{"compound": "TiW₂Se₃Te₃", "system": "two-dimensional structure", "method": "PET-OMat-S (machine-learned potential)", "remark": "doubtful: the cell and its end members may not have kept one structure", "mixing energy relative to isostructural TiSeTe and WSeTe sheets [meV/atom]": 18.01}